DFT results

crystal & system & functional & remark & result \\
\hline
H$_2$O$_2$-adsorbed hydroxylated anatase TiO$_2$ (001) surface, 4.7 terminal OH groups/nm² & intact molecule, surface coverage 0.78 nm^-2 & ωB97M-V//r2SCAN+rVV10 & not checked against measurements; the real surface's reconstruction is left out & adsorption energy (negative if bound) -0.71 eV \\
MoF$_6$ on clean monoclinic HfO$_2$($\bar{1}$11) & intact molecule, surface coverage 0.76 nm^-2 & r2SCAN+rVV10 & not checked against measurements; at best metastable, as a reacted form is lower in r2SCAN+rVV10 & adsorption energy (negative if bound) -2.81 eV \\
atomic F adsorbed on fluorinated hexagonal La2O3(0001), with 15.0 F per nm² & coverage 0.83 per nm² & RPBE-D3//r2SCAN+rVV10 & not checked against measurements; one of several forms of this termination; the surface is metastable, as it has a lower form; a bond of the surface opens & adsorption energy (negative if bound) -2.95 eV; adsorption energy (against half a free F2 molecule) -1.97 eV \\
MoO$_2$Br$_2$* on H-precovered Mo(110), 5.3 H nm⁻² & A = 1.12 nm² & RPBE//rev-vdW-DF2 & the same calculation in rev-vdW-DF2 missed its lab check on clean surfaces; it may split as it lands & adsorption energy (negative if bound) -3.16 eV; change in adsorption energy from the clean surface (positive if weaker) 0.14 eV \\
Zn(iPr)2 adsorbed on bare Cu(111) & coverage 0.67 per nm², intact & vdW-DF2 & the same calculation in r2SCAN+rVV10 missed its lab check; at best metastable, as a reacted form is lower in r2SCAN+rVV10 & adsorption energy (negative if bound) -0.53 eV \\
BF3 adsorbed on Ru(0001), with a quarter layer of O in hcp hollows (2×2) & coverage 0.99 per nm², intact & vdW-DF2 & not checked against measurements & adsorption energy (negative if bound) -0.34 eV \\
CoCp(CO)2 adsorbed on bare rutile SnO2(110) & intact molecule, surface coverage 0.78 nm^-2 & ωB97M-V//r2SCAN+rVV10 & not checked against measurements; depends on the slab's thickness & adsorption energy (negative if bound) -1.64 eV \\
NbCl$_5$ on clean α-Al$_2$O$_3$(0001) & intact molecule, surface coverage 0.73 nm^-2 & r2SCAN+rVV10 & not checked against measurements; at best metastable, as a reacted form is lower in r2SCAN+rVV10 & adsorption energy (negative if bound) -3.01 eV \\
acetic acid adsorbed on amorphous SiO2 with 2.1 OSiMe3 and 2.1 OH per nm² & intact molecule, surface coverage 0.69 nm^-2 & ωB97M-V//r2SCAN+rVV10 & not checked against measurements; one small patch, and a learned potential made the glass; the surface is metastable, as it has a lower form; at best metastable, as a reacted form is lower in r2SCAN+rVV10 & adsorption energy (negative if bound) -0.76 eV \\
hexafluoroacetylacetone (enol) adsorbed on bare Ir(111) & coverage 0.98 per nm², intact & rev-vdW-DF2 & the same calculation in r2SCAN+rVV10 missed its lab check & adsorption energy (negative if bound) -1.51 eV \\
N2H4 adsorbed on hydroxylated monoclinic ZrO2(-111), with 4.5 bridging OH per nm² & coverage 0.75 per nm², intact & HSE06-D3//r2SCAN+rVV10 & not checked against measurements & adsorption energy (negative if bound) -1.38 eV \\
CH$_3$C(CH$_2$)OH* on Al-terminated RuAl(100) & - & optB88-vdW//rev-vdW-DF2 & the same calculation in rev-vdW-DF2 missed its lab check & adsorption energy (negative if bound) -1.48 eV; formation energy (against CH4(g), H2O(g) and H2(g)) 1.83 eV \\
Si$_{0.5}$Ge$_{0.5}$(100)-(2×1) with Cl-capped dimers (one Cl per dimer atom) and adsorbed CO & intact molecule, surface coverage 0.82 nm^-2 & r2SCAN+rVV10 & not checked against measurements; one random arrangement of the alloy & adsorption energy (negative if bound) -0.10 eV \\
CO* on Al-terminated Al$_3$Ta(110) & - & optB88-vdW//rev-vdW-DF2 & the same calculation in rev-vdW-DF2 missed its lab check & adsorption energy (negative if bound) -0.90 eV; formation energy (against CH4(g), H2O(g) and H2(g)) 1.73 eV \\
ZnMe2 adsorbed on a free monolayer of MoS2 & intact molecule, surface coverage 0.72 nm^-2 & ωB97M-V//r2SCAN+rVV10 & not checked against measurements & adsorption energy (negative if bound) -0.39 eV \\
tricarbonyl(1,3-cyclohexadiene)ruthenium adsorbed on amorphous Si3N4 with 4.3 NH2 and 4.3 NH per nm² & coverage 0.86 per nm², intact & RPBE-D3//r2SCAN+rVV10 & not checked against measurements; one small patch, and a learned potential made the glass; the surface is metastable, as it has a lower form & adsorption energy (negative if bound) -0.81 eV \\
SiCl4 adsorbed on bare diamond(100), with symmetric dimers (2×1) & coverage 0.99 per nm², intact & r2SCAN+rVV10 & this method missed its lab check; a lower magnetic state wasn't used; at best metastable, as a reacted form is lower in r2SCAN+rVV10 & adsorption energy (negative if bound) -0.44 eV \\
acetylacetone (enol) adsorbed on Si(111), with one H on each top Si atom & intact molecule, surface coverage 0.87 nm^-2 & HSE06-D3//r2SCAN+rVV10 & not checked against measurements; at best metastable, as a reacted form is lower in r2SCAN+rVV10 & adsorption energy (negative if bound) -0.43 eV \\
EtOH adsorbed on bare bixbyite In2O3(111) & intact molecule, surface coverage 0.56 nm^-2 & ωB97M-V//r2SCAN+rVV10 & - & adsorption energy (negative if bound) -1.22 eV \\
HF adsorbed on Rh(111) precovered with 6.0 N per nm² & 1.01 nm² cell & optB88-vdW//rev-vdW-DF2 & the same calculation in rev-vdW-DF2 missed its lab check on clean surfaces; the layer rearranges into a lower form than its reference & adsorption energy (negative if bound) -0.25 eV; change in adsorption energy from the clean surface (positive if weaker) -0.04 eV \\
SiBr$_3$CH$_3$ adsorbed on the Si-terminated (10$\bar{1}$1) surface of hexagonal MoSi$_2$ & - & RPBE//rev-vdW-DF2 & the same calculation in rev-vdW-DF2 missed its lab check & adsorption energy (negative if bound) 0.23 eV; formation energy (against CH4(g), SiH4(g), HBr(g) and H2(g)) -1.63 eV \\
WOBr adsorbed on the W (110) facet & - & rev-vdW-DF2 & this method missed its lab check & adsorption energy (negative if bound) -6.75 eV; formation energy (against W(s), HBr(g), H2O(g) and H2(g)) -2.72 eV \\
CoCp(CO)2 adsorbed on Ge(100)-(2×1), with one H on each dimer atom & intact molecule, surface coverage 0.78 nm^-2 & rev-vdW-DF2//r2SCAN+rVV10 & not checked against measurements & adsorption energy (negative if bound) -0.38 eV \\
tBuCOOH adsorbed on bare monoclinic WO3(001) & coverage 0.92 per nm², intact & ωB97M-V//r2SCAN+rVV10 & - & adsorption energy (negative if bound) -1.53 eV \\